Simulation summary

DFT-r2SCAN run on CuPdZn4 in C2/m, monoclinic finished: Pd-site bond length averaged over the 12 nearest neighbours = 2.672 angstrom
DFT-r2SCAN run on MnPdNi10 in C2/m finished: Pd-site bond length averaged over the 12 nearest neighbours = 2.535 angstrom
DFT-r2SCAN run on Ag3Pd2 in C2/m, monoclinic finished: Pd-site bond length averaged over the 12 nearest neighbours = 2.839 angstrom
DFT-r2SCAN run on PdPt5 in C2/m, monoclinic finished: Pd-site bond length averaged over the 12 nearest neighbours = 2.779 angstrom
DFT-r2SCAN run on Ga2PdRh3 in P2/m, monoclinic finished: Pd-site bond length averaged over the 12 nearest neighbours = 2.732 angstrom